gaseous SbCl2(OtBu), name: (tert-butoxo)dichloroantimony by ωB97X-D3(BJ) -> Sb partial atomic charge (Hirshfeld) 0.54 e, q_Hirshfeld per Cl atom -0.19 e, total Hirshfeld charge of the OC(CH₃)₃ fragment -0.17 e